* amorphous form of InGaZnO4, O atom (bonded to 1 In, 1 Ga and 1 Zn; 3.08 Å from the defect) at an O vacancy holding one H (charge -1; as H on metal; the missing O was bonded to 1 In and 3 Zn; nearest metals Zn at 1.7 Å, Zn at 1.9 Å, Zn at 2.6 Å, In at 3.1 Å and Ga at 3.3 Å): r2SCAN (remark: not checked against measurements; a learned potential made the glass; metals trap two of the electrons, and in HSE06 such forms are almost never as stable as charge +1; without the cell's charged background, about 0.2 eV higher per unit of positive charge; with the core hole its sign may differ) O 1s XPS binding energy shift (initial-state approximation) referenced to the mean of all O sites in the defect-free film -0.19 eV, defect-induced initial-state shift in the O 1s binding energy of the same atom 0.09 eV